Compound; Symmetry; System; Theory; Result
GaCH3Te; P312; Zn on Ga's site; the study of a defect (r²SCAN+rVV10, against HSE06's band edges); defect's formation energy in mid-gap, under the growth that favours it 0.57 eV
tetragonal tungsten silicide; -; H_i defect; r2SCAN meta-GGA; "binding energy of one added H atom -1.75 eV; volume that one added H atom takes up 3.4 Å³; change of the cell's net moment with one H atom added 0.00 μB"
RbMg6AlGe3O14HF; P-1; -; r2SCAN meta-GGA; net moment 0.00 μB/atom
GaCo3Ta3SiAs; C222; -; r²SCAN, harmonic; "lowest optical phonon at Γ (negative if imaginary) by r2SCAN 106 cm⁻¹; highest phonon at Γ without the LO shift by r2SCAN 377 cm⁻¹; lowest phonon among the waves that double the cell (negative if imaginary) by r2SCAN 61 cm⁻¹; most imaginary phonon (negative, or 0 if there is none) by r2SCAN 0 cm⁻¹; top of the phonon spectrum by r2SCAN 388 cm⁻¹; mean phonon frequency by r2SCAN 222 cm⁻¹"